[WC] Ba2HgSe2F2 (P-4m2): electron effective mass m* = 0.27 m_0
[PET-OMat-S (machine-learned potential)] WInO4 (P-3m1): atomic volume = 19.4 Å³ per atom
[B3LYP] HfSn2S2Se4 (P3m1): theoretical min. direct gap = 2.069 eV
[PBEsol+D3] Rb2BaSiSe4 (I-42m): atomic volume = 33.5 Å³ per atom
[GW (G0W0@HSE06)] Pb2HfSnO6 (P4/mmm): theoretical band gap = 3.52 eV
[PET-OMat-S (machine-learned potential)] A15 niobium-germanium: G_VRH = 62.75 GPa, aggregate Young's modulus Y (VRH) = 166.6 GPa, C11 = 256.0 GPa, C12 = 113.1 GPa, C44 = 57.56 GPa, Poisson's ratio (Voigt–Reuss–Hill average) = 0.327
[hybrid DFT (HSE06)] InAl4BAs6 (P3m1) (remark: doubtful: it includes the strain energy of another functional's geometry): E_f = -0.35 eV per atom
[r²SCAN+rVV10] Nb2SSeTe2 (P3m1), -0.5% isotropic strain within the (0001) plane: atomic volume = 24.1 Å³ per atom